{"compound": "dissociation step *Mo(C6H6)2 → *Mo(C6H6) + *C6H6 on the (110) facet of Mo", "method": "harmonic transition-state theory on rev-vdW-DF2", "remark": "this method missed its lab check on barriers; the path may rise further; only an estimate, as no saddle converged", "decadic logarithm of the forward rate coefficient in s⁻¹ at 200 °C": 11.4, "decadic logarithm of the forward rate coefficient in s⁻¹ at 300 °C": 11.5, "decadic logarithm of the forward rate coefficient in s⁻¹ at 400 °C": 11.6, "log10 of the backward rate constant in site⁻¹ s⁻¹ at 300 °C and unit coverages": -18.0, "log10 of the reactive sticking probability at 300 °C": 0.0}